With PBEsol on HSE06 geometries, we obtain for a defect pair of a C dopant on an O site and a C dopant on an O site in HfO<sub>2</sub> (hafnia) (Pca2<sub>1</sub>) (charge +1, spin 1/2, on the O site with 4 Hf at a mean 2.18 Å and the O site with 4 Hf at a mean 2.18 Å, about C1 symmetry, nucleus: O with 4 Hf at 2.11 to 2.33 Å, 3.48 Å from the atom with the most spin) (remark: the electron may be partly the host's own) an isotropic ¹⁷O hyperfine coupling a of -11.3 MHz, an axial ¹⁷O hyperfine coupling b (A∥ = a + 2b) of -3.71 MHz, a quadrupole coupling eQVzz/h of ¹⁷O of -1.26 MHz and a net spin on the atom (in its Voronoi cell) of 0.030 electrons.

Calculations on Bi on Al's site in α-Al2O3 (R-3c) (charge +1, spin 1/2, about C3 symmetry, nucleus: O with 3 Al at 1.84 to 1.98 Å and 1 Bi at 2.08 Å, 2.08 Å from the atom with the most spin, mean of 3 alike) with DD-PBE0 on HSE06 geometries yield an isotropic ¹⁷O hyperfine coupling a of -77.7 MHz, an axial ¹⁷O hyperfine coupling b (A∥ = a + 2b) of -32.7 MHz and a net spin on the atom (in its Voronoi cell) of 0.176 electrons.